Simulation summary

When Cu3Au-type InSc$_3$ is calculated with r2SCAN, the shear modulus is 44 GPa and the E-modulus is 107 GPa. When Na$_6$O$_7$Ti$_2$ (P2/c) is calculated with DD-r²SCANH, the computed electronic band gap is 6.93 eV.